Crystal & System & Method & Remark & Result \\
\hline
single V adatom on suspended graphene containing a triple vacancy & at its adsorption site & r2SCAN+rVV10 & - & Bader charge of V 1.47 e; Hirshfeld spin population of V, N↑ − N↓ 1.35 Bohr magnetons; total spin moment M$_{tot}$ 1 Bohr magnetons; closest V–C distance 1.94 angstrom \\
the reaction TaH3Cp2* + H* → TaH2Cp2* + H2* on Si-terminated TaSi2(10-12) & - & rev-vdW-DF2 & this method puts whole depositions too far uphill & reaction energy at infinite separation of the adsorbed species -0.28 eV \\
the gas-phase dissociation CF3CN → CF2CN + F & parent molecule: trifluoroacetonitrile & PBE0-D3(BJ)//ωB97X-D3(BJ) & not checked against measurements & BDE(0 K) 4.79 eV \\
gas-phase dissociative ionization e⁻ + MoO2(Me-amd) → MoO(Me-amd)⁺ + O + 2 e⁻ & Me-amd: N,N'-dimethylacetamidinato & B2GP-PLYP-D3(BJ)//ωB97X-D3(BJ) & not checked against measurements & thermochemical onset at 0 K 13.26 eV \\